When rubidium potassium hydride (RbK₃H₄) (I4/mmm, No. 139) is calculated with r²SCAN, the electron effective mass is 0.54 m_e.

We ran r²SCAN on Li6GeO4Br2 (F-43m) and found that its electron effective mass is 0.48 m_e.

When Hg₂CdSe₂S (Cmc2₁, No. 36) is calculated with HSE06+SOC, the electron effective mass is 0.07 m_e.

We ran r²SCAN on cubic double perovskite Sr₂GaSbO₆ and found that its electron effective mass is 0.24 m_e.